CaAg3Ga3 [P21/m], (010) surface, 4.4 Å film by HSE06 hybrid DFT → work function 3.94 eV
AlAsSe3 [C2/m], neutral Al vacancy, 30-atom cell, from the pure elements by rVV10 → defect formation energy 2.85 eV
TaRh2 [Cmcm], (001) surface plane, film thickness 3.9 Å by PET-MAD-S 1.6 (machine-learned potential) → surface energy 2.63 J/m²
Ta2VO6 [C2/m] by Hartree-Fock → largest spin moment on one atom 2.781 μB
FrNa2Bi [Pmmn], (100) surface plane, film thickness 8.2 Å by r2SCAN meta-GGA → surface energy 0.34 J/m²
LuRe2 [P63/mmc] by PET-OMat-S (machine-learned potential) → energy of formation -0.32 eV per atom
KSnH [P21/m], (010) surface plane, film thickness 6.9 Å by r2SCAN meta-GGA → distance between the film's outermost nuclei 4.610 Å, shortest distance between two atoms 1.794 Å
WPd9Zn2 [P4/mmm] by r²SCAN+SOC → energy of formation -0.26 eV per atom
Pd12InSb3 [P4/mmm], Sn substituting for Sb (site 1 of 2), 1 in 6 by SOGGA → density of states within about 0.4 eV of the Fermi level 0.386 states/eV per atom
Hg3Zn2Se5 [Cm], Cd(Hg) (site 2 of 3), 1-in-9 replacement by HSE06 hybrid DFT (remark: doubtful: it includes the strain energy of another functional's geometry) → substitution energy -0.90 eV
Sr2Au3AgAl4 [C222], Cd(Al) (site 3 of 3), 1-in-12 replacement by PET-OMAD-S (machine-learned potential) → substitution energy 0.45 eV
SrCaHf2Sb4 [P2/m] by r2SCAN meta-GGA → density of states within about 0.4 eV of the Fermi level 0.190 states/eV per atom, energy of mixing from CaHfSb2 and SrHfSb2 in the R-3m structure 5.941 meV/atom
BaPdGa, slab cut parallel to the (110) plane, roughly 10 angstroms thick, using the ordered phase's crystallographic axes, outermost barium atoms replaced by strontium by HSE06 hybrid DFT → density of states within about 0.2 eV of the Fermi level 0.515 states/eV per atom
Nb2RhAu2 [Immm], neutral Nb(Au), cell size N_atoms = 35 by r2SCAN meta-GGA → density of states within about 0.4 eV of the Fermi level 0.684 states/eV per atom
BaSrAl2 [Cmcm], (110) surface plane, film thickness 4.4 Å by MS1 (remark: doubtful: it includes the strain energy of another functional's geometry) → surface energy 0.60 J/m²
In2Al4P5As [P3m1], neutral P vacancy (site 5 of 5), 48-atom cell, from the pure elements by r2SCAN meta-GGA (remark: doubtful) → defect formation energy 2.83 eV